| formula | system | functional | remark | result |
|---|---|---|---|---|
| gas-phase ligand exchange Ir(cod)Cp + Al(CH3)3 → Ir(CH3)(cod) + Al(CH3)2Cp | cod: 1,5-cyclooctadiene | ωB97X-D3(BJ) | - | entropy change of the reaction at 298 K and 1 bar 18.9 J/(mol K); ZPE correction to ΔH_rxn -1.3 kJ mol⁻¹ |
| gas-phase formation of WH4Cl2 and AlH2Cl from WH3Cl3 and AlH3 via ligand exchange | - | ωB97X-D3(BJ) | - | entropy change of the reaction at 298 K and 1 bar 25.3 J/(mol K); ZPE correction to ΔH_rxn 4.5 kJ mol⁻¹ |
| protolytic elimination of CH3CHCH2 from Rh(CH2CHCH2)(CO)2 + PH3 to form Rh(PH2)(CO)2 in the gas phase | - | ωB97X-D3(BJ) | - | entropy change of the reaction at 298 K and 1 bar 42.9 J/(mol K); ZPE correction to ΔH_rxn 5.0 kJ mol⁻¹ |
| protolytic elimination of CH4 from Al(CH3)F2 + HF to form AlF3 in the gas phase | - | ωB97X-D3(BJ) | - | entropy change of the reaction at 298 K and 1 bar -19.3 J/(mol K); ZPE correction to ΔH_rxn 6.0 kJ mol⁻¹ |
| SiH2I2 + SiF2 → SiHF2SiHI2 (insertion, gas phase) | - | ωB97X-D3(BJ) | - | entropy change of the reaction at 298 K and 1 bar -162.3 J/(mol K); ZPE correction to ΔH_rxn 7.4 kJ mol⁻¹ |
| the gas-phase abstraction Ru(Me-amd)2(CO)2 + OH → Ru(CH3NC(CH2)NCH3)(Me-amd)(CO)2 + H2O | Me-amd: N,N'-dimethylacetamidinate | ωB97X-D3(BJ) | - | entropy change of the reaction at 298 K and 1 bar 4.3 J/(mol K); ZPE correction to ΔH_rxn -2.0 kJ mol⁻¹ |
| gas-phase ligand exchange SiH(N(CH3)2)3 + AlCl3 → SiHCl(N(CH3)2)2 + Al(N(CH3)2)Cl2 | - | ωB97X-D3(BJ) | - | entropy change of the reaction at 298 K and 1 bar 18.6 J/(mol K); ZPE correction to ΔH_rxn 2.0 kJ mol⁻¹ |
| the gas-phase ligand exchange MoCl4 + Al(C2H5)3 → Mo(C2H5)Cl3 + Al(C2H5)2Cl | - | ωB97X-D3(BJ) | - | entropy change of the reaction at 298 K and 1 bar 18.7 J/(mol K); ZPE correction to ΔH_rxn 1.6 kJ mol⁻¹ |
| gas-phase formation of HfHF3 and GeH3F from HfF4 and GeH4 via ligand exchange | - | ωB97X-D3(BJ) | - | entropy change of the reaction at 298 K and 1 bar 25.2 J/(mol K); ZPE correction to ΔH_rxn -0.3 kJ mol⁻¹ |
| ligand-exchange reaction BHCl2 + BH3 → BH2Cl + BH2Cl in the gas phase | - | ωB97X-D3(BJ) | - | entropy change of the reaction at 298 K and 1 bar 12.4 J/(mol K); ZPE correction to ΔH_rxn 3.0 kJ mol⁻¹ |
| gas-phase formation of Hf(CH3)2F2 and Al(CH3)2F from Hf(CH3)F3 and Al(CH3)3 via ligand exchange | - | ωB97X-D3(BJ) | - | entropy change of the reaction at 298 K and 1 bar 19.6 J/(mol K); ZPE correction to ΔH_rxn -1.9 kJ mol⁻¹ |
| gas-phase formation of BHBr2 and SiBr(CH3)3 from BBr3 and SiH(CH3)3 via ligand exchange | - | ωB97X-D3(BJ) | - | entropy change of the reaction at 298 K and 1 bar 8.9 J/(mol K); ZPE correction to ΔH_rxn 2.9 kJ mol⁻¹ |
| the gas-phase ligand exchange Ti(N(CH3)2)4 + Al(CH3)2Cl → Ti(N(CH3)2)3Cl + Al(N(CH3)2)(CH3)2 | - | ωB97X-D3(BJ) | - | entropy change of the reaction at 298 K and 1 bar -13.5 J/(mol K); ZPE correction to ΔH_rxn 4.9 kJ mol⁻¹ |
| gas-phase oxidative addition Cu(hfac) + HI → CuH(hfac)I | hfac: hexafluoroacetylacetonate | ωB97X-D3(BJ) | a species has a lower, rearranged form; a species is a high-lying triplet, not what would really form | entropy change of the reaction at 298 K and 1 bar -114.1 J/(mol K); ZPE correction to ΔH_rxn 0.6 kJ mol⁻¹ |
| Sc(N(CH3)2)3 + CH3OH → Sc(N(CH3)2)2(CH3O) + HN(CH3)2 (gas phase) | - | ωB97X-D3(BJ) | - | entropy change of the reaction at 298 K and 1 bar 23.3 J/(mol K); ZPE correction to ΔH_rxn 3.3 kJ mol⁻¹ |
| gas-phase formation of SnH4 and SiH3Cl from SnH3Cl and SiH4 via ligand exchange | - | ωB97X-D3(BJ) | - | entropy change of the reaction at 298 K and 1 bar -1.3 J/(mol K); ZPE correction to ΔH_rxn -0.8 kJ mol⁻¹ |
| the gas-phase abstraction SiBr4 + GeH3 → SiBr3 + GeH3Br | - | ωB97X-D3(BJ) | - | entropy change of the reaction at 298 K and 1 bar 24.3 J/(mol K); ZPE correction to ΔH_rxn 6.8 kJ mol⁻¹ |
| gas-phase ligand exchange Ir(MeCp)(chd) + AlCl3 → Ir(chd)Cl + Al(MeCp)Cl2 | chd: 1,3-cyclohexadiene | ωB97X-D3(BJ) | - | entropy change of the reaction at 298 K and 1 bar 26.0 J/(mol K) |
| the gas-phase ligand exchange HfH2I2 + AlH3 → HfH3I + AlH2I | - | ωB97X-D3(BJ) | - | entropy change of the reaction at 298 K and 1 bar 13.2 J/(mol K); ZPE correction to ΔH_rxn 0.7 kJ mol⁻¹ |
| gas-phase ligand exchange Sc(Me-amd)Cp2 + BH3 → ScHCp2 + BH2N(C(CH3)(NCH3))(CH3) | Me-amd: N,N'-dimethylacetamidinate | ωB97X-D3(BJ) | - | entropy change of the reaction at 298 K and 1 bar 23.2 J/(mol K); ZPE correction to ΔH_rxn 5.4 kJ mol⁻¹ |
| the gas-phase ligand exchange NbI5 + SiH(CH3)3 → NbHI4 + SiI(CH3)3 | - | ωB97X-D3(BJ) | - | entropy change of the reaction at 298 K and 1 bar 9.0 J/(mol K); ZPE correction to ΔH_rxn 0.9 kJ mol⁻¹ |
| gas-phase formation of Ru(C2H5)F4 and Al(C2H5)2F from RuF5 and Al(C2H5)3 via ligand exchange | - | ωB97X-D3(BJ) | - | entropy change of the reaction at 298 K and 1 bar 23.8 J/(mol K); ZPE correction to ΔH_rxn 3.5 kJ mol⁻¹ |
| gas-phase abstraction reaction of W(CH3)6 with CH3 to give W(CH2)(CH3)5 and CH4 | - | ωB97X-D3(BJ) | a species has a lower, rearranged form | entropy change of the reaction at 298 K and 1 bar 15.6 J/(mol K); ZPE correction to ΔH_rxn 1.9 kJ mol⁻¹ |
| the gas-phase silylation RuCl4 + Si2Cl6 → Ru(SiCl3)Cl3 + SiCl4 | - | ωB97X-D3(BJ) | a ground state's spin is unsure | entropy change of the reaction at 298 K and 1 bar -10.7 J/(mol K); ZPE correction to ΔH_rxn 2.0 kJ mol⁻¹ |